When an AlKNaNi2Rh2Si3(001) slab (space group P4mm, no. 99) (spin polarisation off) is calculated with r2SCAN+rVV10, the surface energy is 0.22 J/m2. When a Cu4GeS6Si(110) slab (space group Pc, no. 7) is calculated with r2SCAN meta-GGA, the surface energy is 0.42 J/m2. We ran r2SCAN meta-GGA on the (1-11) surface of Li2SrBr4 (space group P-1) and found that its surface energy is 0.12 J/m2. We ran r2SCAN meta-GGA on an AcAlCoLaO6(100) slab (space group P4/nmm, no. 129) (spin polarisation off) and found that its surface energy is 1.75 J/m2. We ran r2SCAN meta-GGA on a B5GeSi(201) slab (space group Cm, no. 8) (remark: may be polar) and found that its surface energy is 2.21 J/m2. When the (01-13) surface of BaHf2N3 (space group P-3m1) is calculated with DFT (PBEsol), the surface energy is 1.18 J/m2. We ran r2SCAN meta-GGA on the (11-1) surface plane of osmium gallium silicide Os2Ga5Si (space group Pc, no. 7) and found that its surface energy is 1.11 J/m2. When a KSbO3-type Bi3Ir3O11(111) slab is calculated with r2SCAN meta-GGA, the surface energy is 1.33 J/m2. We ran r2SCAN meta-GGA on a Ba8O24Sb4Sn3(010) slab (space group Cmmm, no. 65) (remark: may be polar) and found that its surface energy is 1.21 J/m2. When the (20-1) surface of Ta2NbS6 (space group C2/m) is calculated with rev-vdW-DF2, the surface energy is 0.19 J/m2. We ran r2SCAN+rVV10 on a GeTe4Zn2(10-16) slab (space group P-3m1, no. 164) and found that its surface energy is 0.19 J/m2. We ran r2SCAN+rVV10 on the (21-30) surface of hexagonal antiperovskite Ba3SbN (space group P63/mmc) (remark: perhaps lowered by a distortion) and found that its surface energy is 0.67 J/m2. We ran r2SCAN meta-GGA on the (100) surface of Sc6Ti10C15 (space group Im-3m) and found that its surface energy is 1.58 J/m2. When the (011) surface plane of hafnium nitride Hf8N (space group Pnnm, no. 58) is calculated with r2SCAN meta-GGA, the surface energy is 2.10 J/m2. We ran r2SCAN meta-GGA on the (110) surface of Ca4Ga6O13 (space group I-43m) and found that its surface energy is 1.10 J/m2. We ran r2SCAN meta-GGA on the (0001) surface plane of zirconium mercury carbide Zr4Hg2C3 (space group P-3m1, no. 164) and found that its surface energy is 0.97 J/m2. We ran r2SCAN+U on the (11-22) surface plane of barium manganese oxide BaMnO2 (space group P3121, no. 152) and found that its surface energy is 0.90 J/m2. We ran r2SCAN meta-GGA on an ordered Hf0.5Ti0.5Ga2(116) slab (space group I-4m2, no. 119) and found that its surface energy is 1.29 J/m2. When a F12Ga5H6InO6(10-10) slab (space group P-3, no. 147) is calculated with r2SCAN meta-GGA (remark: perhaps lowered by a distortion), the surface energy is 0.58 J/m2. We ran r2SCAN+rVV10 on the (101) surface of LiGaS2 (space group I-42d) and found that its surface energy is 0.73 J/m2. When the (100) surface of Ta2Ru2SnTe (space group I-42d) is calculated with r2SCAN meta-GGA (remark: may be polar), the surface energy is 2.17 J/m2. Measurements on TiO2 (rutile, P42/mnm) find a mean surface energy of 2.2 J/m² (calorimetry). We ran r2SCAN meta-GGA on the (211) surface plane of TiO2 (titanium dioxide) (space group Pm-3m, no. 221) and found that its surface energy is 1.14 J/m2. We ran r2SCAN+rVV10 on the (21-30) surface plane of ZnSnN2 (zinc tin nitride) (space group P31m, no. 157) and found that its surface energy is 1.62 J/m2. We ran r2SCAN meta-GGA on an inverse spinel nickel ferrite(110) slab (space group Imma, no. 74) (remark: may be polar) and found that its surface energy is 1.51 J/m2. When the (10-10) surface plane of strontium zirconium iridium oxide Sr4ZrIr2O9 (space group P321, no. 150) is calculated with r2SCAN meta-GGA, the surface energy is 1.27 J/m2. When the (010) surface plane of calcium hafnium nitride CaHf2N3 (space group Fddd, no. 70) is calculated with r2SCAN meta-GGA, the surface energy is 1.31 J/m2. We ran r2SCAN meta-GGA on an intermetallic MgNiIr4Zn2(101) slab (space group Pmm2, no. 25) and found that its surface energy is 1.76 J/m2. We ran r2SCAN meta-GGA on the (0001) surface plane of copper aluminum hafnium nitride CuAlHf2N4 (space group P3m1, no. 156) (remark: may be polar) and found that its surface energy is 1.89 J/m2. When the (310) surface of CaMoO4 (space group I41/amd) is calculated with r2SCAN meta-GGA, the surface energy is 0.51 J/m2. When the (100) surface plane of calcium niobium oxide Ca4Nb2O9 (space group P21/c, no. 14) is calculated with r2SCAN meta-GGA, the surface energy is 1.11 J/m2. When the (111) surface plane of Ta2O5 (tantalum pentoxide) (space group Pm-3m, no. 221) is calculated with r2SCAN meta-GGA (remark: may be polar), the surface energy is 1.04 J/m2. When a CsGa5S6Se3Te3Zn4(101) slab (space group P1, no. 1) is calculated with r2SCAN+rVV10, the surface energy is 0.57 J/m2.